Simulation summary

| compound | space group | system | functional | WF [eV] |
|---|---|---|---|---|
| monoclinic Hf₂Se₃(0 1 0) surface | C2/c, no. 15 | 11.1 Å thin film | DFT (LDA) | 4.32 |
| Pt3Ni | - | (100) film, about 8 Å thick, with W for the outermost Ni | WC | 5.47 |